Computed values

[DFT (LDA)] rhombohedral AlIn4PAs4 (R3m): E_f = -0.24 eV/atom
[DFT-PBEsol] AlSc2Ga2N5 (R-3m): E_f = -1.14 eV/atom
[SevenNet-l3i5 (machine-learned potential)] rhombohedral Ni3B (nickel boride) (R-3c): E_f = -0.16 eV/atom [lab value: Ni3B (orthorhombic, Pnma): formation enthalpy -88.9 kJ/mol (298 K)]
[PET-MAD-S 1.6 (machine-learned potential)] tetragonal CdLa2N2 (cadmium lanthanum nitride) (I4/mmm) (remark: doubtful: it relaxed to a cell whose proportions differ from the given one's by over 8%): E_f = -1.14 eV/atom
[DFT-PBEsol] orthorhombic Hf2W2N3 (hafnium tungsten nitride) (Imm2): E_f = -0.93 eV/atom
[HSE06+D3(BJ)] Bi3SbTe4I4 (P3m1): E_f = -0.50 eV/atom
[BLYP] LaAgZnAl2 (Imm2) (remark: doubtful: it includes the strain energy of another functional's geometry): E_f = -0.41 eV/atom
[rev-vdW-DF2] rhombohedral Al5N3As2 (R3m) (remark: doubtful: it includes the strain energy of another functional's geometry): E_f = -0.78 eV/atom
[OFR2] hexagonal Pt3B (platinum boride) (P6322): E_f = -0.16 eV/atom
[MACE-MPA-0 (machine-learned potential)] PbSnSSe (Cm): E_f = -0.47 eV/atom
[HSE06+D3(BJ)] trigonal Pt3HfS6Se2 (P3m1): E_f = -0.84 eV/atom
[DFT-PBEsol] Ga2Al2PN3 (Pmm2): E_f = -0.72 eV/atom
[RPA@r2SCAN] Ti2TaLi (P4/mmm) (remark: doubtful: it includes the strain energy of another functional's geometry): E_f = 0.27 eV/atom
[hybrid DFT (HSE06)] tetragonal HfTaSi2 (hafnium tantalum silicide) (P4/mmm) (remark: doubtful: it includes the strain energy of another functional's geometry): E_f = -0.25 eV/atom
[DFT-PBEsol] orthorhombic intermetallic TaCu (Pnma): E_f = 0.18 eV/atom
[DFT (LDA)] monoclinic AlGa3NAs3 (Cm): E_f = -0.36 eV/atom
[DFT-PBEsol] CoNiB2 (Pmn21): E_f = -0.39 eV/atom
[DFT (r2SCAN)] Nb4Rh4BiSb3 (P-43m): E_f = -0.37 eV/atom
[MS-B86bl] orthorhombic NbWMoC3 (niobium tungsten molybdenum carbide) (Amm2): E_f = -0.12 eV/atom
[PET-OMat-S (machine-learned potential)] orthorhombic intermetallic NiPd5In2Sn4 (Immm): E_f = -0.45 eV/atom
[WC] rhombohedral intermetallic MgSrPdAg (R3m) (remark: doubtful: it includes the strain energy of another functional's geometry): E_f = -0.45 eV/atom
[PET-OMat-S (machine-learned potential)] CaCdBr2 (R-3m) (remark: doubtful: it relaxed to a cell whose proportions differ from the given one's by over 8%): E_f = -1.51 eV/atom
[DFT (r2SCAN)] AgNbSe3 (Cmcm): E_f = -0.64 eV/atom
[WC] orthorhombic Al3Cu2PdZr2Sc (Amm2): E_f = -0.59 eV/atom
[hybrid DFT (HSE06)] tetragonal intermetallic RhPt2Zn (I-4m2): E_f = -0.32 eV/atom
[WC] HfVW2 (F-43m): E_f = 0.05 eV/atom
[DFT-PBEsol] tetragonal Ca5SrGe2O2 (I4/mmm): E_f = -1.59 eV/atom
[DFT (r2SCAN)] hexagonal Al3CuNiZnY3 (P-6): E_f = -0.56 eV/atom
[DFT (r2SCAN)] monoclinic VP2 (vanadium phosphide) (C2/m): E_f = -0.65 eV/atom
[DFT (r2SCAN)] monoclinic Al3InN3Sb (Pm): E_f = -0.62 eV/atom
[PET-MAD-S 1.6 (machine-learned potential)] cubic Na4Br3F (Pm-3m): E_f = -2.03 eV/atom
[N12] orthorhombic intermetallic Zr3PdAu5Al3 (Imm2): E_f = -0.56 eV/atom